First-principles data

We ran r2SCAN+rVV10 on HfI4 (space group C2/c) and found that its Bader volume averaged over Hf sites is 14.3 Å3 and its Bader volume averaged over I sites is 46.8 Å3.